r2SCAN meta-GGA gives Ga4B3As7 (R3m) (-1% biaxial strain in the (0001) plane) an energy relative to the unstrained cell of 2.424 meV/atom and a mean in-plane stress, positive in tension of -2.102 GPa.

r2SCAN meta-GGA predicts that Ga₂AlAs₃ (Cmc2₁, #36) (uniaxial [100] strain of -1.5%) has an energy relative to the unstrained cell of 2.093 meV/atom and a uniaxial stress, positive in tension of -1.906 GPa.

MS1 gives RbIBr2 (R-3m) (-1.2% uniaxial strain along [0001]) an energy relative to the unstrained cell of 0.191 meV/atom and a uniaxial stress, positive in tension of -0.093 GPa.

DFT-LDA gives FePdS2 (P-6m2) (-1% uniaxial strain along [0001]) (remark: doubtful) an energy relative to the unstrained cell of 1.933 meV/atom and a uniaxial stress, positive in tension of -4.574 GPa.

PET-OMat-S+D3(BJ) (machine-learned potential) gives C₁₀H₁₂N₂O₈S₂ (P1̄, #2) (under biaxial strain of +1% in the (001) plane) an energy relative to the unstrained cell of 0.110 meV/atom and a mean in-plane stress, positive in tension of 0.126 GPa.

SevenNet-l3i5 (machine-learned potential) predicts that Eu₄Sb₂O (I4/mmm, #139) (under biaxial strain of +0.8% in the (001) plane) has an energy relative to the unstrained cell of 0.960 meV/atom and a mean in-plane stress, positive in tension of 0.659 GPa.

r2SCAN+rVV10 predicts that Pb₅GeO₈ (P1̄, #2) (+2% biaxial strain in (001), no Poisson relaxation) has an energy relative to the unstrained cell of 5.869 meV/atom and a mean in-plane stress, positive in tension of 3.201 GPa.

GFN1-xTB (tight binding) predicts that Al₂PAs (Pmn2₁, #31) (uniaxial [010] strain of +2.4%) has an energy relative to the unstrained cell of 3.482 meV/atom and a uniaxial stress, positive in tension of 2.179 GPa.

DFT (PBEsol) gives InGa₅AsSb₅ (P3m1, #156) (+2.4% strain along [0001], no Poisson relaxation) an energy relative to the unstrained cell of 4.823 meV/atom and a uniaxial stress, positive in tension of 2.408 GPa.

r2SCAN+D3(BJ) predicts that C₁₄H₁₈Ag₂Cl₄N₂ (C2/m, #12) (+3% biaxial strain in (001), no Poisson relaxation) has an energy relative to the unstrained cell of 1.683 meV/atom and a mean in-plane stress, positive in tension of 0.736 GPa.

r2SCAN meta-GGA gives BaSrTi₂O₆ (BST50) (P4/mmm, #123) (under biaxial strain of +1.6% in the (001) plane) an energy relative to the unstrained cell of 6.571 meV/atom and a mean in-plane stress, positive in tension of 5.459 GPa.

MACE-MPA-0 (machine-learned potential) predicts that MgV5O12 (C2) (-2% uniaxial strain along [100]) has an energy relative to the unstrained cell of 0.979 meV/atom and a uniaxial stress, positive in tension of -1.119 GPa.

DFT (PBEsol) predicts that C14H18Br2At2N2 (P-1) (+1.5% uniaxial strain along [100], other dimensions held) has an energy relative to the unstrained cell of -0.018 meV/atom and a uniaxial stress, positive in tension of 0.084 GPa.

r2SCAN+rVV10 gives CuAg3Mo2Te8 (F222) (+2% biaxial strain in the (010) plane) an energy relative to the unstrained cell of 4.610 meV/atom and a mean in-plane stress, positive in tension of 1.195 GPa.

DFT (PBEsol) gives Ga2Al6N4Sb3As (Cm) (+4.5% uniaxial strain along [010], other dimensions held) (remark: doubtful) an energy relative to the unstrained cell of 10.81 meV/atom.

r2SCAN meta-GGA predicts that NbCo₂ (P6₃/mmc, #194) (-4.5% biaxial strain in (101̄0), no Poisson relaxation) (remark: doubtful) has an energy relative to the unstrained cell of 70.72 meV/atom and a mean in-plane stress, positive in tension of -20.60 GPa.

PET-OMat-S (machine-learned potential) predicts that TaMo₂B₂ (P4/mbm, #127) (under biaxial strain of +2.4% in the (001) plane) has an energy relative to the unstrained cell of 19.59 meV/atom and a mean in-plane stress, positive in tension of 10.43 GPa.

Stillinger-Weber (force field) predicts that Cd₂HgZnS₄ (Pm, #6) (under biaxial strain of +1.5% in the (001) plane) has an energy relative to the unstrained cell of 4.004 meV/atom and a mean in-plane stress, positive in tension of 1.793 GPa.

DFT (PBEsol) predicts that Al2TaNbO8 (Cm) (-3% biaxial strain in the (100) plane) has an energy relative to the unstrained cell of 23.89 meV/atom and a mean in-plane stress, positive in tension of -10.75 GPa.

GFN1-xTB (tight binding) gives ZrPt₇ (Fm3̄m, #225) (uniaxial [111] strain of -3%) an energy relative to the unstrained cell of 2.513 meV/atom and a uniaxial stress, positive in tension of -1.892 GPa.

EAM (force field) predicts that D019 MoCo₃ (uniaxial [11̄00] strain of -3%) has an energy relative to the unstrained cell of -54.02 meV/atom and a uniaxial stress, positive in tension of 3.821 GPa.

PET-OMAD-S (machine-learned potential) predicts that cubic perovskite cesium lead bromide (uniaxial [001] strain of -3%) has an energy relative to the unstrained cell of 6.358 meV/atom and a uniaxial stress, positive in tension of -1.769 GPa.

PET-OMAD-S (machine-learned potential) gives PdIn (Pm3̄m, #221) (under biaxial strain of -3% in the (111) plane) an energy relative to the unstrained cell of 21.23 meV/atom and a mean in-plane stress, positive in tension of -6.622 GPa.

PET-MAD-S 1.6 (machine-learned potential) predicts that Ti₂RuNiBi₂ (I4̄2d, #122) (+1.6% biaxial strain in (001), no Poisson relaxation) has an energy relative to the unstrained cell of 8.093 meV/atom and a mean in-plane stress, positive in tension of 4.118 GPa.

PET-OMat-S (machine-learned potential) predicts that Mo₄GaTe₄Se₄ (F4̄3m, #216) (+1.5% biaxial strain in (001), no Poisson relaxation) has an energy relative to the unstrained cell of 4.401 meV/atom and a mean in-plane stress, positive in tension of 1.839 GPa.

PET-OMat-S+D3(BJ) (machine-learned potential) gives beta-As2Te3 (R-3m) (+2.25% biaxial strain in the (0001) plane) an energy relative to the unstrained cell of 5.130 meV/atom and a mean in-plane stress, positive in tension of 1.329 GPa.

CHGNet 0.3.0 (machine-learned potential) predicts that Ni₃Co₃Ga₂ (Pmmm, #47) (under biaxial strain of +2.4% in the (001) plane) has an energy relative to the unstrained cell of 2.741 meV/atom and a mean in-plane stress, positive in tension of 1.539 GPa.

MACE-MPA-0 (machine-learned potential) predicts that Fe₂Co₂Cu₅Au₃ (Cm, #8) (-1.5% biaxial strain in (001), no Poisson relaxation) has an energy relative to the unstrained cell of 6.193 meV/atom and a mean in-plane stress, positive in tension of -5.102 GPa.

PET-OMat-S (machine-learned potential) predicts that ZnY2Pd3 (P4/mmm) (-1% biaxial strain in the (001) plane) has an energy relative to the unstrained cell of 1.226 meV/atom and a mean in-plane stress, positive in tension of -1.026 GPa.

PET-OMAD-S (machine-learned potential) predicts that TaMo₃ (Immm, #71) (+2% strain along [001], no Poisson relaxation) has an energy relative to the unstrained cell of 6.575 meV/atom and a uniaxial stress, positive in tension of 6.566 GPa.

DFT (PBEsol) predicts that Y₂WMoGe₂C (Cm, #8) (uniaxial [001] strain of +1.5%) has an energy relative to the unstrained cell of 1.627 meV/atom and a uniaxial stress, positive in tension of 2.171 GPa.

EAM (force field) gives Ti₂CuAl₃ (P6₃/mmc, #194) (+2.4% [112̄0]/[0001] shear strain) (remark: doubtful: it relaxed to a cell whose proportions differ from the given one's by over 8%) an energy relative to the unstrained cell of 0.562 meV/atom and a shear stress of 0.474 GPa.